DFT results

r²SCAN+rVV10 predicts that a shorted capacitor of polar (Pca21) ZrO2 (001) between Mo(110) electrodes (8 cation planes thick, bcc Mo strained to fit the film, abrupt single-domain model, polarization counted from cubic fluorite, with 1/2 H added for each outermost cation at its top interface, polarized away from the top interface, at the interface that the polarization points away from) (remark: not checked against measurements) has an areal density of contacts from the film's H to the electrode's Mo of 8.8 per nm², a shortest length of contacts from the film's H to the electrode's Mo of 1.84 Å, a mean length of contacts from the film's H to the electrode's Mo of 1.96 Å, an areal density of contacts from the film's O to the electrode's Mo of 17.5 per nm², a shortest length of contacts from the film's O to the electrode's Mo of 2.06 Å and a mean length of contacts from the film's O to the electrode's Mo of 2.17 Å.